a-InGaZnO<sub>4</sub> at a low density of 5.24 g/cm³, Zn atom (bonded to 5 O; 2.73 Å from the defect) at interstitial H (charge -1; as H on metal; nearest metals Ga at 1.5 Å, Zn at 2.7 Å, Ga at 2.8 Å, Ga at 3.0 Å and In at 3.0 Å)
functional: DFT (r2SCAN)
remark: not checked against measurements; a learned potential made the glass; usually not the lowest form at this charge; without the cell's charged background, about 0.2 eV higher per unit of positive charge; with the core hole its sign may differ
initial-state Zn 1s binding-energy shift (relative to its element's mean in the defect-free film): -0.57 eV
initial-state Zn 1s binding-energy shift (relative to the same atom without the defect): -0.12 eV